tetragonal ZnCu4Sr2Si3 (space group P-4m2), neutral copper self-interstitial, 30 atoms/cell by GGA-PBEsol => density of electronic states g(E) within roughly 0.4 eV on either side of the Fermi level 0.386 states/eV per atom